Simulation summary

formula	symmetry	system	method	work function φ [eV]
FeCoNi	I4mm	(100) surface, 5.0 Å film	PBE	4.44